Calculated properties

formula	space group	system	theory	remark	M_tot per cell [μ_B]	maximum spin magnetic moment on a single atom [μ_B]
PbSi4C5	R3m	neutral Si vacancy (VSi) (site 2 of 4), 30-atom host supercell	vdW-DF-C09	doubtful: the moment doesn't fit the electron count, so bands are partly filled on this k-mesh	1.103	0.463